SrSnTi2O6 (space group P4/mmm, No. 123); SevenNet-0 (machine-learned potential); average volume per atom: 12 Å³ per atom